{"compound": "CuNpCsS3", "space_group": "Cmcm", "system": "+1% uniaxial strain parallel to [010]", "method": "CHGNet 0.3.0 (machine-learned potential)", "strain energy per atom [meV per atom]": 0.144, "σ_uniaxial (tensile > 0) [GPa]": 0.181}
{"compound": "CaMn2Sb2", "space_group": "P-3m1", "system": "+3% biaxial strain in the (0001) plane, other dimensions held", "method": "PET-OMat-S (machine-learned potential)", "remark": "not the ground state; doubtful: it relaxed to a cell whose proportions differ from the given one's by over 8%", "strain energy per atom [meV per atom]": 12.68, "average in-plane normal stress (+ tensile, − compressive) [GPa]": 2.392}
{"compound": "Tl3AgNa2S6", "space_group": "C2/m", "system": "+0.75% biaxial strain parallel to (001)", "method": "PET-MAD-S 1.6 (machine-learned potential)", "strain energy per atom [meV per atom]": 0.819, "average in-plane normal stress (+ tensile, − compressive) [GPa]": 0.786}
{"compound": "NiAs-type SnPt", "system": "(11-20) in-plane biaxial strain of +2.25%, no out-of-plane cell relaxation", "method": "PET-OMat-S (machine-learned potential)", "strain energy per atom [meV per atom]": 17.29, "average in-plane normal stress (+ tensile, − compressive) [GPa]": 5.439}
{"compound": "Sn2S3Se", "space_group": "C2/m", "system": "+1% biaxial strain parallel to (001)", "method": "r2SCAN+D3(BJ)", "strain energy per atom [meV per atom]": 1.152, "average in-plane normal stress (+ tensile, − compressive) [GPa]": 0.812}
{"compound": "TeO2", "space_group": "C2/c", "system": "under +3% shear between [100] and [010]", "method": "PET-MAD-S 1.6+D3(BJ) (machine-learned potential)", "strain energy per atom [meV per atom]": 0.659, "shear stress τ [GPa]": 0.475}
{"compound": "ScGdSi", "space_group": "I4/mmm", "system": "+1.5% biaxial strain parallel to (001)", "method": "MACE-MPA-0 (machine-learned potential)", "strain energy per atom [meV per atom]": 4.600, "average in-plane normal stress (+ tensile, − compressive) [GPa]": 2.089}
{"compound": "HgCd4S4Te", "space_group": "Cm", "system": "-1.6% biaxial strain parallel to (001)", "method": "SevenNet-0+D3(BJ) (machine-learned potential)", "strain energy per atom [meV per atom]": 2.018, "average in-plane normal stress (+ tensile, − compressive) [GPa]": -0.745}